Calculated properties

DD-r2SCAN predicts that the point defect Ir_Hf in monoclinic hafnium dioxide (μ_tot(q = -1) = 0 μB, μ_tot(q = -2) = 1 μB) (remark: a lower electronic state was found; one charge is never the lowest (negative U); the host also self-traps holes; such values missed their lab check) has a vertical emission energy if radiative (hole capture at charge -2) of 1.78 eV.